H at an O vacancy site in amorphous Ga Zn oxide with Ga and Zn in the atomic ratio 1:5, avg. of 3 sites, NN = 2 Ga + 1 Zn, εF at CBM, vs. 1/2 O2 and 1/2 H2 by HSE06 (remark: a learned potential made the glass; not checked against measurements; some of its traps are shallow in r2SCAN, and may ionise in a larger cell) -> E_f (q = -1) 4.67 eV
O vacancy near the amorphous Al2O3/amorphous SiO2 interface, 4.1 Å inside amorphous Al2O3 from interface 2, site with 3 bonds to Al, EF set at EV of amorphous Al2O3, exchange with O2 molecules by HSE06 (remark: one site in one model; includes a wider rearrangement of the stack; the carrier is trapped on other atoms nearby; not checked against measurements) -> E_f (q = +1) 2.19 eV